HSE06 on r2SCAN geometries gives an In atom (bonded to 6 O; 2.62 Å from the defect) at interstitial H (charge +1; as a hydroxyl; nearest metals Ga at 2.4 Å, In at 2.6 Å, Ga at 2.9 Å, In at 3.0 Å and In at 3.2 Å) in amorphous In-Ga oxide (In:Ga = 1:1) (remark: such values missed their lab check, which had only other elements; a learned potential made the glass; the sign means little, as η is near 1) a ¹¹⁵In nuclear quadrupole coupling constant (C_Q) of 214 MHz.

DFT (r2SCAN) gives a Zn atom (bonded to 4 O; 3.72 Å from the defect) at an O vacancy holding one H (charge +1; as H on metal; the missing O was bonded to 2 In and 2 Zn; nearest metals In at 1.9 Å, Zn at 1.9 Å, In at 2.4 Å, Zn at 2.4 Å and Zn at 3.7 Å) in a-InGaZnO (In:Ga:Zn = 2:1:3) (remark: such values missed their lab check; a learned potential made the glass) a nuclear quadrupole coupling constant C_Q of ⁶⁷Zn of 20.0 MHz and an asymmetry parameter of the nuclear quadrupole interaction of 0.21.